Crystal	Symmetry	Case	Functional	Result
TaW₂MoSe₈	P3m1	-2.4% biaxial strain in the (0001) plane	PBE+D3(BJ)	average volume per atom 19.4 Å3/atom
Ca₂LaTaO₆	I4/m	-	DFT-PBE	formation enthalpy -3.01 eV/atom